Simulation summary

HSE gives La2Au3 (I4/mmm, No. 139) a N(E) within ~0.4 eV of E_F of 0.494 states/eV per atom.
N12 gives a (100)-oriented film of PdNi4 (about 7 Å thick ({211} on the underlying cubic axes)) an E_vac − E_F of 4.5 eV.
HSEsol predicts that the (11-20) surface of In2GaPSb2 (P3m1, No. 156) (8.7 Å film) has a calculated E_g^dir of 1.455 eV.
HISS predicts that the S_F defect (site 1 of 2) in Fr2KCdF6 (I4/m, No. 87) (1 in 18) (remark: doubtful: the average over energy may be far from the value at the Fermi level itself, and can even change the other way) has a N(E) within ~0.4 eV of E_F of 0.419 states/eV per atom.
HSE gives the neutral H_i defect in ordered CdS0.875Se0.125 (R3m, No. 160) (48-atom cell) (remark: doubtful: the k-mesh, or the interpolation on it, may be too coarse) a calculated largest gap near E_F of 1.623 eV.
GGA-PBEsol predicts that the (010) surface of Ag2CuZn3 (Cmmm, No. 65) (19.0 Å film) has an E_vac − E_F of 4.7 eV.
AM05 predicts that a neutral Ni-on-Pt antisite (site 2 of 4) in TiPt4Ni3Si8 (Pm) (32-atom cell, from the pure elements) (remark: doubtful: it includes the strain energy of another functional's geometry) has a formation energy of 0.5 eV.
HSE predicts that the (11-20) surface of Ca4N2BrI (R-3m, No. 166) (5.6 Å film) has an E_vac − E_VBM of 3.5 eV.